With HSE06, we obtain for the (100) surface plane of RaMnSbF (space group P4/nmm, No. 129) (6.7 Å thin film) (remark: not the ground state; doubtful: it includes the strain energy of another functional's geometry) a surface energy of 0.84 J/m2. With HSE06, we obtain for the (001) surface plane of platinum(IV) sulfide (space group Fd3̄m, No. 227) (10.0 Å thin film) (remark: doubtful: it includes the strain energy of another functional's geometry) a surface energy of 0.91 J/m2. With r²SCAN, we obtain for the (0001) surface plane of Mg₄Rh₂Ag₃ (space group P3̄m1, No. 164) (8.4 Å thin film) a surface energy of 1.17 J/m2. With MACE-MPA-0 (machine-learned potential), we obtain for the (001) surface of V4W5 (space group C2/m) (13.0 Å film) a surface energy of 3.82 J/m2. Calculations on the (100) surface plane of CrAsTe (space group Pca2₁, No. 29) (12.6 Å thin film) with HSE06 yield a surface energy of 0.69 J/m2. Calculations on the (100) surface plane of CuAuSn (space group I4/mmm, No. 139) (6.1 Å thin film) with r2SCAN+SOC yield a surface energy of 0.88 J/m2. With PET-OMat-S (machine-learned potential), we obtain for the (112̄0) surface plane of Ba₃As (space group R3̄m, No. 166) (9.2 Å thin film) a surface energy of 0.30 J/m2. With r2SCAN+D3(BJ)-ATM, we obtain for the (010) surface plane of Rb₂TiF₅ (space group Immm, No. 71) (15.8 Å thin film) a surface energy of 0.57 J/m2. With HSE06, we obtain for the (101) surface of Mg3PtPd2 (space group P4/mmm) (11.5 Å film) (remark: doubtful: it includes the strain energy of another functional's geometry) a surface energy of 1.50 J/m2. Calculations on the (110) surface plane of RhPd₅ (space group P4/mmm, No. 123) (7.7 Å thin film) with r2SCAN+D3(BJ)-ATM yield a surface energy of 2.13 J/m2. Calculations on the (11-20) surface of MgLa2MnO6 (space group R-3) (11.0 Å film) with r2SCAN+rVV10 (remark: doubtful: it includes the strain energy of another functional's geometry) yield a surface energy of 1.57 J/m2. Calculations on the (110) surface plane of Mn₄FeNi₅ (space group C2/m, No. 12) (7.7 Å thin film) with HSE06 (remark: doubtful: it includes the strain energy of another functional's geometry) yield a surface energy of 1.86 J/m2. With HSE06, we obtain for the (110) surface plane of ordered Sr₀.₈Ca₀.₂Te (space group I4/mmm, No. 139) (6.6 Å thin film) a surface energy of 0.28 J/m2. Calculations on the (010) surface plane of V₂Rh₃ (space group Immm, No. 71) (7.1 Å thin film) with r²SCAN (remark: doubtful: it includes the strain energy of another functional's geometry) yield a surface energy of 2.86 J/m2. Calculations on the (100) surface of Mn2CrCGe (space group I4/mcm) (10.4 Å film) with vdW-DF (remark: doubtful: it includes the strain energy of another functional's geometry) yield a surface energy of 1.73 J/m2. With HSEsol, we obtain for the (112̄0) surface plane of MnRh₃Ga₂ (space group P3̄m1, No. 164) (4.2 Å thin film) (remark: doubtful: it includes the strain energy of another functional's geometry) a surface energy of 2.16 J/m2. With LDA, we obtain for the (001) surface of Ta2WC3 (space group I4/mmm) (19.8 Å film) (remark: doubtful: it includes the strain energy of another functional's geometry) a surface energy of 1.73 J/m2. With HSEsol+SOC, we obtain for the (112̄0) surface plane of CuGe (space group P6₃/mmc, No. 194) (11.3 Å thin film) (remark: doubtful: it includes the strain energy of another functional's geometry) a surface energy of 1.13 J/m2. Calculations on the (010) surface plane of CsInBr₃ (space group P1̄, No. 2) (7.5 Å thin film) with TPSS (remark: doubtful: it includes the strain energy of another functional's geometry) yield a surface energy of 0.08 J/m2. With LDA, we obtain for the (100) surface plane of cesium lead tribromide (space group Cmcm, No. 63) (4.5 Å thin film) (remark: doubtful: it includes the strain energy of another functional's geometry) a surface energy of 0.19 J/m2. With HSE06, we obtain for the (112̄0) surface plane of Zr₄AsN₂S (space group P6̄m2, No. 187) (5.1 Å thin film) (remark: doubtful: it includes the strain energy of another functional's geometry) a surface energy of 1.65 J/m2. With HISS, we obtain for the (110) surface plane of HfTiAuCu (space group P4mm, No. 99) (4.6 Å thin film) (remark: doubtful: it includes the strain energy of another functional's geometry) a surface energy of 1.86 J/m2. Calculations on the (101̄0) surface plane of Fe₅Sn (space group P3̄m1, No. 164) (3.5 Å thin film) with HSE06 (remark: doubtful: it includes the strain energy of another functional's geometry) yield a surface energy of 1.82 J/m2. With HISS, we obtain for the (001) surface plane of RuPS (space group P2₁/c, No. 14) (10.8 Å thin film) (remark: doubtful: it includes the strain energy of another functional's geometry) a surface energy of 0.88 J/m2. With HISS, we obtain for the (110) surface plane of TaAuAg (space group P4/nmm, No. 129) (4.0 Å thin film) (remark: doubtful: it includes the strain energy of another functional's geometry) a surface energy of 1.68 J/m2. Calculations on the (110) surface plane of Sc₅Co₄Pd (space group P4/mmm, No. 123) (6.5 Å thin film) with GGA-PBEsol yield a surface energy of 1.80 J/m2. Calculations on the (100) surface plane of Cu₅Ge (space group C2/m, No. 12) (7.6 Å thin film) with LDA (remark: doubtful: it includes the strain energy of another functional's geometry) yield a surface energy of 1.66 J/m2. With r²SCAN, we obtain for the (100) surface plane of YTaGe (space group P4/nmm, No. 129) (4.0 Å thin film) a surface energy of 1.83 J/m2. With PET-OMAD-S (machine-learned potential), we obtain for the (11-20) surface of La2GaAl2Ge (space group P-6m2) (4.3 Å film) a surface energy of 1.02 J/m2. With HSE06, we obtain for the (010) surface of LaAu6 (space group C2/c) (7.8 Å film) (remark: doubtful: it includes the strain energy of another functional's geometry) a surface energy of 0.91 J/m2. Calculations on the (001) surface plane of In₂Te (space group C2/m, No. 12) (18.5 Å thin film) with GGA-PBEsol yield a surface energy of 0.11 J/m2. Calculations on the (112̄0) surface plane of CdZn₄Se₂Te₃ (space group R3m, No. 160) (4.2 Å thin film) with PET-OMat-S (machine-learned potential) yield a surface energy of 0.14 J/m2.